Within GGA-PBEsol, yttrium indium gallium oxide (Y2InGaO6) (space group No. 187) (at a pressure of 16 GPa) is found to have a relative volume change of -7.877 %.
strontium zirconium titanium oxide (Sr2ZrTiO6) (space group No. 123) (at a pressure of 1.5 GPa) was studied in GGA-PBE, where its relative volume change equals -0.914 %.
niobium ruthenium iridium oxide (NbRu2IrO8) (space group No. 44) (at a pressure of 10 GPa) was studied in r²SCAN, where its relative volume change equals -3.366 %.
molybdenum tungsten oxide (MoWO5) (space group No. 107) (at a pressure of 5 GPa) was studied in GGA-PBE, where its relative volume change equals -3.837 %.
BaNiO3-type BaSe3Zr (at a pressure of 2 GPa) was studied in GGA-PBE, where its relative volume change equals -5.200 %.
Within GGA-PBEsol, tantalum niobium oxide (TaNbO5) (space group No. 107) (at a pressure of 2 GPa) is found to have a relative volume change of -1.334 %.
Within GGA-PBE, the Pd-Au-Ag-In compound PdAu6AgIn2 (space group No. 156) (at a pressure of 4 GPa) is found to have a relative volume change of -3.686 %.
C3GePb4 (space group No. 115) (at a pressure of 4 GPa) was studied in r²SCAN, where its relative volume change equals -4.871 %.
GaAl2BN4 (space group P-6m2) (at 3 GPa) was studied in PBE+D3(BJ), where its relative volume change equals -7.267 %.
Ge3S2SnTe2 (space group No. 123) (at a pressure of 1.5 GPa) was studied in r²SCAN, where its relative volume change equals -2.428 %.
hafnium tungsten vanadium nitride (HfW2VN2) (space group No. 99) (at a pressure of 4 GPa) was studied in LDA, where its relative volume change equals -1.201 %.
Within GGA-PBEsol, defect chalcopyrite Al2CdS4 (at a pressure of 4 GPa) is found to have a relative volume change of -7.913 %.
Cs2SnClI5 (space group I4mm) (at 4 GPa) was studied in GGA-PBE, where its relative volume change equals -22.04 %.
titanium yttrium oxide (TiYO3) (space group No. 156) (at a pressure of 5 GPa) was studied in GGA-PBE, where its relative volume change equals -3.762 %.
Within r²SCAN, GaAl4P4As (space group R3m) (at 4 GPa) is found to have a relative volume change of -4.137 %.
hafnium zirconium oxide (HfZr4O10) (space group No. 166) (at a pressure of 10 GPa) was studied in r²SCAN, where its relative volume change equals -3.510 %.
BaCl2O2Zr (space group No. 99) (at a pressure of 16 GPa) was studied in GGA-PBEsol, where its relative volume change equals -16.94 %.
Within GGA-PBEsol, manganese telluride (MnTe) (space group No. 194) (at a pressure of 1 GPa) is found to have a relative volume change of -2.422 %.
Within GGA-PBEsol, In2Al3NP4 (space group R3m) (at 6 GPa) is found to have a relative volume change of -6.150 %.
Within GGA-PBEsol, the Na-Y-Bi compound NaYBi6 (space group No. 123) (at a pressure of 6 GPa) is found to have a relative volume change of -8.833 %.
Nb5Si3 (space group P63/mcm) (at 8 GPa) was studied in GGA-PBE, where its relative volume change equals -3.882 %.
ytterbium zinc sulfide (YbZnS2) (space group No. 166) (at a pressure of 6 GPa) was studied in GGA-PBE, where its relative volume change equals -6.791 %.
Within GGA-PBEsol, strontium hafnium tin oxide (Sr2HfSnO6) (space group No. 123) (at a pressure of 2 GPa) is found to have a relative volume change of -1.159 %.
palladium platinum telluride (PdPtTe2) (space group No. 164) (at a pressure of 1 GPa) was studied in GGA-PBEsol, where its relative volume change equals -0.848 %.
Within GGA-PBEsol, NiAs-type SnCu (space group P63/mmc) (at 9 GPa) is found to have a relative volume change of -7.744 %.
Within GGA-PBE, Si5C3Ge2 (space group I-4m2) (at 3 GPa) is found to have a relative volume change of -2.191 %.
Within PBE+D3(BJ), gallium vanadium germanide (GaVGe2) (space group No. 160) (at a pressure of 2 GPa) is found to have a relative volume change of -2.169 %.
SrYGaO4 (space group I4mm) (at 16 GPa) was studied in GGA-PBE, where its relative volume change equals -8.880 %.
MnNBr (space group P-6m2) (at 2 GPa) was studied in rVV10 (remark: not the ground state), where its relative volume change equals -4.962 %.
lanthanum scandium titanium oxide (La2ScTiO6) (space group No. 123) (at a pressure of 4.5 GPa) was studied in GGA-PBE, where its relative volume change equals -2.549 %.
barium iron tantalum oxide (Ba2FeTaO6) (space group No. 123) (at a pressure of 9 GPa) was studied in GGA-PBEsol, where its relative volume change equals -5.860 %.
tin zinc oxide (SnZnO2) (space group No. 99) (at a pressure of 6 GPa) was studied in PBE+D3(BJ), where its relative volume change equals -15.01 %.